Computed values

r2SCAN+rVV10 gives tetrakis(dimethylamido)titanium adsorbed on a full inhibitor layer of bis(dimethylamino)dimethylsilane (bound by SiMe2(NMe2)2 → SiC6H17N2* + ½ H2; 1.9 per nm²), less one molecule per cell, on pristine Ru(0001) (1.57 nm² cell) (remark: not checked against measurements; it binds more strongly between the inhibitors) a molecular E_ads, negative for exothermic adsorption of -1.19 eV.
HSE06-D3(BJ)//r2SCAN+rVV10 predicts that RuO4 adsorbed on a full inhibitor layer of butyl(dimethylamino)dimethylsilane (bound by SiMe2(nBu)(NMe2) + H* → SiC6H15* + C2H7N; 0.7 per nm²) on methylated amorphous SiO₂ as a model for SiOCH, with 2.8 Si–CH₃ nm⁻² and 1.4 OH nm⁻² (1.45 nm² cell) (remark: not checked against measurements; one patch of a glass that a learned potential made; the slab may have a lower form) has a molecular E_ads, negative for exothermic adsorption of -0.51 eV.
rev-vdW-DF2//r2SCAN+rVV10 predicts that HfCl4 adsorbed on a full inhibitor layer of benzaldehyde (bound by benzaldehyde → C7H5O* + ½ H2; 2.0 per nm²), less one molecule per cell, on pristine W(110) (1.48 nm² cell) (remark: not checked against measurements) has a molecular E_ads, negative for exothermic adsorption of -2.63 eV.
rev-vdW-DF2//r2SCAN+rVV10 gives tricarbonyl(1,3-cyclohexadiene)ruthenium adsorbed on a full inhibitor layer of acetylacetone (enol) (bound by Hacac → C5H7O2* + ½ H2; 3.4 per nm²) on bare TiN(100) surface (1.78 nm² cell) (remark: not checked against measurements; its electronic state is in doubt) a molecular E_ads, negative for exothermic adsorption of -0.45 eV.
optB88-vdW//r2SCAN+rVV10 predicts that trimethylaluminium adsorbed on a full inhibitor layer of bis(dimethylamino)dimethylsilane (bound by SiMe2(NMe2)2 + H* → SiC4H12N* + C2H7N; 1.8 per nm²), less one molecule per cell, on amorphous Al2O3 with 7.2 OH per nm² (1.11 nm² cell) (remark: not checked against measurements; includes a rearrangement of the surface; one patch of a glass that a learned potential made; the slab has a lower form) has a molecular E_ads, negative for exothermic adsorption of -1.75 eV.
rev-vdW-DF2//r2SCAN+rVV10 gives MoCl5 adsorbed on a full inhibitor layer of (dimethylamino)trimethylsilane (bound by SiMe3(NMe2) + H* → SiC3H9* + C2H7N; 2.0 per nm²), less one molecule per cell, on β-Si3N4(0001) with 6.0 OH and 6.0 NH per nm² (1.50 nm² cell) (remark: not checked against measurements; the slab has a lower form) a molecular E_ads, negative for exothermic adsorption of -1.15 eV.
optB88-vdW//r2SCAN+rVV10 predicts that tetrakis(dimethylamido)hafnium adsorbed on a full inhibitor layer of trimethoxy(propyl)silane (bound by Si(nPr)(OMe)3 + H* → SiC5H13O2* + CH4O; 2.5 per nm²), less one molecule per cell, on amorphous HfO₂ with 6.7 OH/nm² (1.19 nm² cell) (remark: not checked against measurements; one patch of a glass that a learned potential made) has a molecular E_ads, negative for exothermic adsorption of -1.20 eV.